A (001) slab of TaAlB in Cmcm (4.6 Å film) was studied in r²SCAN+SOC, where its work function equals 4.1 eV.
Within TM, a (110)-oriented film of Fr<sub>3</sub>Bi (about 10 Å thick) is found to have a work function of 2.3 eV.
A (100) slab of Zr<sub>4</sub>CoPt in I422 (13.0 Å film) was studied in r²SCAN+rVV10, where its work function equals 3.0 eV.
Within r²SCAN, a (100) film of Pt4NiCu5 (about 13 Å thick (on the ordered crystal's own axes), with Ru for the outermost Cu) (remark: doubtful) is found to have a work function of 4.6 eV.
Within PBEsol, the (001) surface of Mg2GaAl2 in P2/m (13.8 Å film) is found to have a work function of 4.2 eV.
Within LDA, a (10-10) slab of Sc<sub>3</sub>Rh<sub>2</sub>In<sub>3</sub> in P-62m (19.2 Å film) is found to have a work function of 3.7 eV.
The (100) surface of BaMg2AgZn in I4mm (6.8 Å film) was studied in HSE06, where its work function equals 3.0 eV.
A (311) slab of L12 Au<sub>3</sub>Cu (3.6 Å film) was studied in WC, where its work function equals 4.6 eV.